a shorted capacitor of polar (Pca21) Hf0.5Zr0.5O2 (001) between TaC(001) electrodes, 8 cation planes thick, ordered alloy, rock-salt TaC strained to fit the film, abrupt single-domain model, polarization counted from cubic fluorite, at the interface that the polarization points away from by r2SCAN+rVV10 (remark: not checked against measurements; the electrode is strained by up to 5.3%; the film reconstructed here) => areal density of contacts from the film's Zr to the electrode's Ta 11.4 per nm², shortest length of contacts from the film's Zr to the electrode's Ta 3.30 Å, mean length of contacts from the film's Zr to the electrode's Ta 3.51 Å
a-InGaO (In:Ga = 1:2), O atom (neighbours Ga at 1.91 Å (which has 4 O), Ga at 1.95 Å (4 O), In at 2.15 Å (5 O); 1.7 Å from the defect) at an O vacancy (charge +2; the missing O was bonded to 1 In and 2 Ga; nearest metals Ga at 1.8 Å, In at 2.1 Å, Ga at 2.6 Å, Ga at 3.2 Å and In at 3.3 Å) by HSE06 on r2SCAN geometries (remark: such values missed their lab check; a learned potential made the glass; includes a lasting rearrangement of the glass) => quadrupole coupling C_Q of ¹⁷O 6.31 MHz, field-gradient asymmetry η 0.56
monoclinic HfO2(001) on amorphous SiO2, O atom (bonded to 2 Hf at 1.92 to 1.97 Å with an angle of 109°; 3.2 Å from the defect's centre; 0.3 Å into the monoclinic HfO2 from the interface) at an O vacancy (charge -2; 3.5 Å into the monoclinic HfO2 from the interface) in a stack by HSE06 ΔSCF (remark: atoms' shifts narrowly missed their lab check; one small model of the interface) => core-level O 1s binding-energy shift (relative to the same atom without the defect) -1.39 eV
a single Nb adatom at an A step (with a square microfacet) of Pd(111) by transition-state theory on r2SCAN+rVV10 with PBEsol's prefactor (remark: this method missed its lab check on barriers; the adatom is metastable, as it's lower once it enters or rearranges the surface; the slab's magnetism may be an artefact; the prefactor is assumed, and may be tenfold off; only a scale, as the barrier is under 3 kT) => rate per path of hopping on the terrace (100 °C) 3.4e+11 s⁻¹, rate per path of hopping on the terrace (250 °C) 7e+11 s⁻¹, rate per path of hopping on the terrace (400 °C) 1e+12 s⁻¹
m-zirconium oxide, Ge-La pair (Ge_Zr–La_Zr), ground-state structure at each charge state q by r2SCAN (remark: not checked against measurements) => relaxation volume (charge -1, Fermi level at the valence band top) 10.5 Å³, relaxation volume (charge -1, Fermi level at the conduction band bottom) 10.4 Å³, slope of the formation energy with tensile biaxial strain in the (001) plane (charge -1, Fermi level at the valence band top) -60 meV/%, slope of the formation energy with tensile strain under uniaxial stress along [100] (charge -1, Fermi level at the valence band top) -92 meV/%
trinickel silicide (Ni3Si) (space group Pm-3m, #221), dissolved In, chemical-potential range limited by precipitation of the pure elements or by vacancies forming spontaneously, without other compounds as competing phases by r2SCAN (remark: not checked against measurements; a lower, disordered structure isn't counted; this route is in doubt) => equilibrium activation energy of diffusion as an interstitial, from its most stable site (Ni-rich) 7.04 eV, equilibrium activation energy of diffusion as an interstitial, from its most stable site (Si-rich) 5.93 eV
Zn2SnO4 (P4122) with H on 1.56% of the O sites (7.7×10²⁰ cm⁻³), periodic array of neutral dopants, site beside 3 Zn and 1 Sn, at the undoped r2SCAN lattice, site symmetry 1, no spin-orbit coupling by LAK on r2SCAN geometries (remark: not checked against measurements) => number of free electrons per dopant 1
tetragonal PbTiO3 (space group P4mm), Ba on Ti's site by HSE06 (remark: a further charge may be stable) => highest stable charge 0.00 e, lowest stable charge -2 e
luzonite-type Ga0.75Al0.25As, Pd replacing Al, ordered alloy by DD-RSH-CAM => distance from the Pd atom to its nearest neighbour, As (charge +1) 2.40 Å, displacement of the Pd atom from the lattice site (charge +1) 0.25 Å, distance from the Pd atom to its nearest neighbour, As (charge 0) 2.40 Å, displacement of the Pd atom from the lattice site (charge 0) 0.28 Å, distance from the Pd atom to its nearest neighbour, As (charge -1) 2.43 Å, displacement of the Pd atom from the lattice site (charge -1) 0.17 Å
fluorinated monoclinic HfO2(-111) surface (18.3 F/nm²), C atom (in CH4, which has no bond to the surface; bonded to 4 H) of reacted AlHMe2 (split into CH3Al (on F) and CH4 (with no bond to the surface)), at a coverage of 0.76/nm² by r2SCAN on r2SCAN+rVV10 geometries (remark: the surface is metastable, as it has a lower form; other products may be lower) => Bader charge of C (ground state) 0.02 e, Bader charge of C (with the core hole, counting its charge) -1.15 e, adsorbate's gain of Bader electrons with the core hole (which overstates the charge transfer) 0.04
aluminium antimonide (AlSb), Li replacing Al, chemical potentials referenced to the elemental phases by rev-vdW-DF2 with HSE06 band edges (remark: not checked against measurements) => formation energy with Fermi level in mid gap 0.41 eV, most stable charge with Fermi level in mid gap -2 e
La interstitial in a-Ta3N5, Fermi level at the middle of the band gap by r2SCAN (remark: not checked against measurements; a learned potential made the glass) => most stable charge state 3 e